Compound; Symmetry; System; Method; Result
Ti3Tc2Sn; P4/mmm, tetragonal; -; r2SCAN; ΔE_f -0.5 eV atom⁻¹
ScCu2As2; P-3m1; -; r2SCAN; total magnetic moment per atom 0.0 μ_B/atom
Ca2Mn3O8; C2/m; -; r²SCAN+U; "crystallographic density D_x 4.13 g cm⁻³; energy relative to the most stable decomposition products -53 meV per atom"
Cs3IrO4; I4/mmm, tetragonal; -; r2SCAN; "modulus of rigidity (G) 16 GPa; modulus of elasticity 42 GPa"
Fe5Al6; I4/mmm, tetragonal; -; r2SCAN; ΔE_f -0.2 eV atom⁻¹
C6H6O8N4; P-1, triclinic; -; r²SCAN+rVV10; ΔE_f -0.3 eV atom⁻¹
ZnBeSe2; I-42d, tetragonal; -; the relaxation of a second structure type (r²SCAN); "DFT energy gap shift ΔE_g (initial phase → α-NaFeO2-type polymorph) -3.15 eV; ΔV/V_0 (original phase → α-NaFeO2 type) -15.0 %"
ThSc2; R-3m, rhombohedral; (10-17) facet; r2SCAN; WF 3.2 eV